Relaxed structures from a DFT study of the reaction Si2H6* + F* → SiH3SiH2* + HF* on Si-terminated tetragonal WSi2(112) precovered with 14.5 F per nm²

They can include metastable forms and reference structures, such as a clean host or a free molecule. Learned potentials proposed many of the starting structures, and made any amorphous part.

A slab (F18Si60W24), relaxed in rev-vdW-DF2 with the first 48 atoms held:
102
Lattice="12.8777 0 0 -3.2607 9.6582 0 0 0 27.5" pbc="T T F"
Si 3.079 3.092 6
Si 9.518 3.092 6
Si -0.154 6.311 6
Si 6.285 6.311 6
Si 3.051 9.531 6
Si 9.49 9.531 6
Si 5.51 2.3 6.67
Si 11.949 2.3 6.67
Si 2.276 5.519 6.67
Si 8.715 5.519 6.67
Si -0.957 8.739 6.67
Si 5.482 8.739 6.67
W 1.479 1.485 7.322
W 7.918 1.485 7.322
W 4.685 4.705 7.322
W 11.124 4.705 7.322
W 1.451 7.924 7.322
W 7.89 7.924 7.322
Si 3.887 0.671 7.973
Si 10.326 0.671 7.973
Si 0.654 3.89 7.973
Si 7.093 3.89 7.973
Si 3.86 7.109 7.973
Si 10.299 7.109 7.973
Si 3.085 3.098 8.643
Si 9.524 3.098 8.643
Si -0.148 6.317 8.643
Si 6.29 6.317 8.643
Si 3.057 9.537 8.643
Si 9.496 9.537 8.643
W 5.493 2.283 9.294
W 11.932 2.283 9.294
W 2.26 5.503 9.294
W 8.699 5.503 9.294
W -0.973 8.722 9.294
W 5.465 8.722 9.294
Si 1.462 1.468 9.946
Si 7.901 1.468 9.946
Si 4.668 4.688 9.946
Si 11.107 4.688 9.946
Si 1.435 7.907 9.946
Si 7.874 7.907 9.946
Si 3.893 0.676 10.616
Si 10.332 0.676 10.616
Si 0.66 3.896 10.616
Si 7.099 3.896 10.616
Si 3.866 7.115 10.616
Si 10.304 7.115 10.616
W 3.059 3.081 11.188
W 9.509 3.062 11.26
W -0.173 6.308 11.284
W 6.287 6.316 11.297
W 3.045 9.506 11.258
W 9.49 9.54 11.367
Si 8.682 5.473 11.822
Si 5.455 2.293 11.944
Si 2.253 5.506 11.956
Si -0.982 8.721 12.012
Si 5.472 8.696 11.985
Si 11.91 2.313 12.056
Si 7.87 1.431 12.523
Si 1.54 1.565 12.547
Si 11.124 4.668 12.561
Si 1.474 7.913 12.644
Si 7.842 7.925 12.588
Si 4.59 4.62 12.722
W 10.247 6.987 13.145
W 3.941 0.722 13.2
W 7.112 3.913 13.197
W 0.705 3.992 13.206
W 3.904 7.085 13.153
W 10.34 0.758 13.285
Si 3.072 3.053 13.772
Si -0.279 6.296 13.844
Si 3.007 9.545 13.783
Si 6.096 6.121 13.947
Si 9.309 9.558 13.943
Si 8.855 5.301 14.203
Si 8.767 2.476 14.394
F 0.724 0.813 14.843
F 9.749 8.238 14.928
Si 4.734 8.504 14.975
F -0.306 9.321 15.033
F -0.129 3.046 15.106
F 2.918 6.173 15.082
F 6.161 9.359 15.123
Si 11.317 2.18 15.175
F 5.9 3.114 15.166
Si 1.796 4.952 15.31
Si 5.008 1.707 15.382
F 6.724 6.693 15.379
F 10.5 3.569 15.607
Si 0.071 7.803 15.609
F 8.402 2.144 15.931
F 6.045 0.921 16.339
F 1.462 8.145 16.303
F 2.556 4.061 16.399
F 0.767 5.64 16.403
F 3.89 1.986 16.488
F 4.442 8.215 16.508
F 11.442 1.434 16.576
F -1.027 7.619 16.736
